Calculated properties

We ran PBEsol on Rb2OsBr6 [Fm-3m] and found that its lattice constant a is 10.33 Å, its density is 5.060 g/cm³, its mean distance to the nearest neighbour is 2.739 Å and its shortest distance between two atoms is 2.477 Å. In the lab, Rb2OsBr6 (Fm-3m) shows a = 10.39 Å.